Computed values

zinc-blende hafnium(IV) carbide, +3% uniaxial strain along [001] by PBE (remark: doubtful: the gap is so narrow that the bands may be inverted) → mean electron mass 0.64 m_e